DFT results

## (0001)-oriented SnSb4As3 surface in P-3m1
r²SCAN results
work function φ: 4.28 eV